Zr2Pt2GaSb [I-42d] by TASK -> hole mass (harmonic mean over directions) 0.447 m_e
RuSn2 [I4/mcm], substitutional Ca on the Sn site, 1 in 16 by r2SCAN -> density of states within about 0.4 eV of the Fermi level 0.612 states/eV per atom
RuCo2Ni2Al5 [Cm], (11-20) slab, 6.1 Å film by PBEsol -> net magnetic moment 0.0 μB per atom
TaNb2Al [P4/mmm], (110) slab, 7.2 Å film by rev-vdW-DF2 -> work function 5.1 eV
Nb2Mo4IrAl [Pm], neutral Ir-on-Nb antisite (site 1 of 2), 32-atom cell, from the pure elements by PET-OMAD-S (machine-learned potential) -> formation energy 0.0 eV
W3Mo4 [C2/m], (110) slab, 8.6 Å film by PBEsol -> work function 4.5 eV
Fe4Co8Si3Ge [Pm-3m] by PBEsol+DMFT -> largest lasting moment of a d shell in the paramagnet 2.501 μB, largest instantaneous moment of a d shell 2.709 μB
MgCd3Zn2S6 [P31m], (10-10) slab, 12.0 Å film by HSE06 -> mean distance to the nearest neighbour 2.380 Å, distance between the film's outermost nuclei 10.58 Å, shortest distance between two atoms 2.259 Å